r²SCAN gives the Σ29 (423)[11-2] symmetric tilt grain boundary in fcc Al (remark: not checked against measurements) a work of separation of the interface of 1.51 J/m^2.

GGA-PBEsol gives the Σ37 (743)[-111] symmetric tilt grain boundary in bcc Nb (remark: not checked against measurements; may depend on the cell's size) a work of separation of the interface of 4.41 J/m^2.

RPBE gives the Σ67 (972)[-111] symmetric tilt grain boundary in bcc Mo (remark: not checked against measurements) a work of separation of the interface of 3.76 J/m^2.

GGA-PBEsol gives the Σ5 (001) twist grain boundary in fluorite NiSi2 (remark: not checked against measurements; a lower structure may exist) a work of separation of the interface of 2.71 J/m^2.

GGA-PBEsol predicts that the fcc Cu Σ25(430)[001] STGB (remark: not checked against measurements; may depend on the cell's size) has a work of separation of the interface of 3.30 J/m^2.

HSE predicts that the Σ7 (111) twist grain boundary in diamond-cubic C (remark: not checked against measurements; the cut leaves faces that lie above the crystal's plain ones) has a work of separation of the interface of 8.55 J/m^2.

r²SCAN gives the Σ7 (21-30)[0001] symmetric tilt grain boundary in hcp Ti (remark: not checked against measurements; r2SCAN puts another bulk phase lower; a lower structure may exist; the work of separation may be too high; may not be converged; may depend on the cell's size; the boundary is a wide layer) a work of separation of the interface of 3.62 J/m^2.

r²SCAN predicts that the Σ3 (33-2)/(-1 -1 14)[1-10] asymmetric tilt grain boundary in bcc Ta (remark: not checked against measurements) has a work of separation of the interface of 4.90 J/m^2.

r²SCAN gives the Σ75 (7-51)[11-2] symmetric tilt grain boundary in CsCl-type IrAl (remark: not checked against measurements) a work of separation of the interface of 2.97 J/m^2.

GGA-PBEsol gives the Σ51 (551)[1-10] symmetric tilt grain boundary in rock-salt TiN (remark: not checked against measurements) a work of separation of the interface of 2.90 J/m^2.

r²SCAN gives the RuAl(110)/Cl/RuAl(110) sandwich (CsCl-type RuAl, 12.7 Cl atoms per nm²) (listed from the bottom up, close-packed rows parallel) (remark: this method missed its lab check; an idealized interface; a small or negative work is unsure; it has moments that may be an artifact) a W_sep,min of 0.04 J/m^2.

RPBE gives the Σ3 asymmetric [1-10] tilt GB with boundary planes (552) and (112) in CsCl-type RhAl (remark: not checked against measurements) a work of separation of the interface of 2.54 J/m^2.

RPBE gives the Σ89 (994)[1-10] symmetric tilt grain boundary in bcc W (remark: not checked against measurements) a work of separation of the interface of 4.10 J/m^2.

GGA-PBEsol gives the Σ13 (0001) twist grain boundary in hcp Ru (remark: not checked against measurements) a work of separation of the interface of 4.86 J/m^2.

r²SCAN predicts that the Σ29 (423)[11-2] symmetric tilt grain boundary in diamond-cubic Ge (remark: not checked against measurements; a lower structure may exist; the work of separation may be too high; may not be converged; may depend on the cell's size) has a work of separation of the interface of 1.76 J/m^2.

r²SCAN gives the C54 TiSi2(001)/TiSi2(001) interface with 3.4 F atoms/nm² (listed from the bottom up, close-packed rows parallel, with a the shortest axis and c the longest) (remark: this method missed its lab check; an idealized interface; the parted faces rebuild) a W_sep,min of 1.96 J/m^2.

GGA-PBEsol gives the (-112) TB in monoclinic ZrO2 (remark: not checked against measurements; a lower structure may exist; may depend on the cell's size) a work of separation of the interface of 1.46 J/m^2.

GGA-PBEsol gives the Σ19 (331)[1-10] symmetric tilt grain boundary in rock-salt TiC (remark: not checked against measurements) a work of separation of the interface of 5.56 J/m^2.

RPBE predicts that the Σ29 (423)[11-2] symmetric tilt grain boundary in CsCl-type NiAl (remark: not checked against measurements) has a work of separation of the interface of 2.50 J/m^2.

r²SCAN predicts that the Σ3 (110) twist grain boundary in rock-salt HfN (remark: not checked against measurements) has a work of separation of the interface of 3.30 J/m^2.

GGA-PBEsol gives the Σ5 (001) twist grain boundary in diamond-cubic Si (remark: not checked against measurements) a work of separation of the interface of 2.52 J/m^2.

GGA-PBEsol gives a (40-43) twin in MoP (WC prototype) (remark: not checked against measurements) a work of separation of the interface of 2.98 J/m^2.

GGA-PBEsol gives the Σ75 (7-51)[11-2] symmetric tilt grain boundary in fcc Ag (remark: not checked against measurements; a lower structure may exist) a work of separation of the interface of 1.95 J/m^2.

GGA-PBEsol predicts that the Σ25 (430)[001] symmetric tilt grain boundary in fluorite CoSi2 (remark: not checked against measurements; may include another fault beside the boundary; a lower structure may exist; may depend on the cell's size) has a work of separation of the interface of 3.19 J/m^2.

GGA-PBEsol gives the (103) TB in monoclinic HfO2 (remark: not checked against measurements; a lower structure may exist; may depend on the cell's size) a work of separation of the interface of 2.03 J/m^2.

RPBE gives the Σ13 (001) twist grain boundary in fcc Rh (remark: not checked against measurements) a work of separation of the interface of 3.21 J/m^2.

r²SCAN gives the (10-15) twinning boundary in the WC-type phase of WC (remark: not checked against measurements; a lower structure may exist) a work of separation of the interface of 6.32 J/m^2.

r²SCAN predicts that the (21-34) twin boundary in hcp Zr (remark: not checked against measurements; r2SCAN puts another bulk phase lower; may depend on the cell's size; the boundary is a wide layer) has a work of separation of the interface of 3.10 J/m^2.

RPBE predicts that the Σ7 (21-30) twin boundary in WC-type TaN (remark: not checked against measurements; a lower structure may exist) has a work of separation of the interface of 4.10 J/m^2.

GGA-PBEsol gives the (11-22)[1-100] symmetric tilt grain boundary in hcp Re (remark: not checked against measurements) a work of separation of the interface of 7.23 J/m^2.

RPBE predicts that an asymmetric Σ3 (110)//(114) tilt boundary about [1-10] in BCC Fe (remark: not checked against measurements; a lower structure may exist) has a work of separation of the interface of 3.14 J/m^2.

r²SCAN predicts that the θ-CuAl2(110)/O (8.2 nm⁻²)/θ-CuAl2(110) junction with Al termination below and Al2 termination above (listed from the bottom up, close-packed rows parallel) (remark: this method missed its lab check; an idealized interface; the parted faces rebuild) has a W_sep,min of 1.66 J/m^2.